Computed values

* hydroxylated α-cristobalite SiO2(101) (single silanols, 4.9 OH/nm²), reaction O-H* + SiHCl3 → O-SiCl3* + H2 (first ligand exchange), simulation box cross-sectional area: 1.63 nm2: RPBE//r²SCAN+rVV10 (remark: not checked against measurements) adsorption energy before reaction (negative if bound) 0.20 eV, reaction energy (from the separated reactants to the separated products) -0.69 eV, reaction energy (from the separated reactants to the adsorbed products, before desorption) -0.68 eV, desorption energy of the gaseous product -0.01 eV
* cell of 16 MgO formula units in the NaCl structure with 4 Be substituting for Mg, one quasi-random cell, (001) film clamped to the lattice of NbN, space group P1, pseudocubic axes a ≤ b, single domain at 0 K and fixed strain: DFT (PBEsol) (remark: not checked against measurements; the rock-salt cell is far from its ideal form; r2SCAN+rVV10 missed a lab check of how strain shifts anatase's soft mode; r2SCAN+rVV10 misses the rise in permittivity seen in real (Be,Mg)O films) polarization induced by 1 MV/cm (normal to the film, in the softer sense) 0.83 μC/cm², energy density stored at 1 MV/cm (normal to the film, in the softer sense) 0.41 J/cm³
* diffusion of the Si self-interstitial along the (211) twin boundary in C11b WSi2: RPBE (remark: not checked against measurements) migration barrier (along [1-20]) 0.93 eV, migration barrier (along [21-5]) 0.93 eV, migration barrier in the easiest direction minus the bulk's 0.53 eV, migration barrier in the easiest direction minus the bulk's, plus the segregation energy -3.69 eV
* Rh(acac)3 adsorbed on Rh(111) precovered with 1.3 acac per nm², 1.57 nm² cell, acac: acetylacetonate: rev-vdW-DF2 shortest bond from adsorbate C to surface Rh 2.15 Å, shortest bond from adsorbate O to surface Rh 2.05 Å, longest C-C bond length within the adsorbate 1.52 Å, longest Rh-O bond length within the adsorbate 2.09 Å, longest C-O bond length within the adsorbate 1.42 Å
* RuH(PF3) adsorbed on Ru/Si-terminated CsCl-type RuSi(110): rev-vdW-DF2 (remark: this method missed its lab check) formation energy (against Ru(s), HF(g), PH3(g) and H2(g)) -1.93 eV
* amorphous Si3N4 with F and NH surface densities of 4.3 and 4.3 nm⁻², respectively, reaction F* + BuSH → SBu* + HF (BuSH = butanethiol), supercell area 1.16 nm², p_gas = 10 Pa: transition-state theory on HSE06-D3(BJ)//r²SCAN+rVV10 (remark: r2SCAN+rVV10 missed its lab check on sticking probabilities; its edge-sharing tetrahedra may be unusually reactive; one patch of a glass that a learned potential made; the slab has a lower form) log10 of the net rate per site in s⁻¹, ignoring competing reactions (150 °C) -15.1, log10 of the net rate per site in s⁻¹, ignoring competing reactions (250 °C) -12.5, log10 of the net rate per site in s⁻¹, ignoring competing reactions (350 °C) -10.7, log10 of the net rate per site in s⁻¹, ignoring competing reactions (450 °C) -9.3
* Sc-doped wurtzite AlN with Sc on 8.33% of cation sites, (0001) layer biaxially strained by +2%, one Al44Sc4N48 quasirandom cell, no configurational averaging: DFT-LDA (remark: not checked against measurements) longitudinal sound speed along c at open circuit 9.79 km/s
* bare W(110), reaction Hf(OiPr)4 → Hf(OiPr)3* + OiPr* (Hf(OiPr)4 = tetraisopropoxohafnium), 1.48 nm² cell, gas at 10 Pa: transition-state theory on optB88-vdW//r²SCAN+rVV10 (remark: r2SCAN+rVV10 missed its lab check on sticking probabilities; a lower path may exist) log10 of the rate constant of the reaction from the adsorbed state in s⁻¹ (250 °C) 8.5
* gas-phase dissociative ionization e⁻ + SiMe3Cl → SiMe2Cl + CH3⁺ + 2 e⁻: ωB97M-V//ωB97X-D3(BJ) (remark: not checked against measurements) thermochemical threshold energy at 0 K 13.77 eV
* w-aluminum nitride, (Si_Al + V_N) complex, lowest-energy configuration for each charge state: r2SCAN meta-GGA (remark: not checked against measurements) relaxation volume (charge 0) -2.1 Å³, slope of the formation energy with tensile biaxial strain in the (001) plane (charge 0) 260 meV/%, slope of the formation energy with tensile strain under uniaxial stress along [100] (charge 0) 93 meV/%
* 180° wall between polar domains on the (10-10) plane of wurtzite Ga0.833Y0.167N, zigzag IDB* wall, 1 random configuration, cell size 216 sites: r²SCAN+rVV10 mean bond length of Ga (inside a domain) 1.963 Å, mean bond length of Y (inside a domain) 2.218 Å, mean bond length of Ga (at the wall) 1.957 Å, mean bond length of Y (at the wall) 2.244 Å
* rs-AlN with 16.7 cation% Lu, zero stress, one Al40Lu8N48 special quasirandom structure (SQS): r²SCAN+rVV10 (remark: not checked against measurements) lattice constant a 4.188 Å